Calculated properties

According to revPBE0, Cu<sub>4</sub>Si<sub>2</sub>TeSe<sub>5</sub> [P1, no. 1] (remark: doubtful: it includes the strain energy of another functional's geometry) has a mixing energy relative to Cu<sub>2</sub>SiSe<sub>3</sub> and Cu<sub>2</sub>SiTe<sub>3</sub> in the Cc structure of 16.61 meV per atom.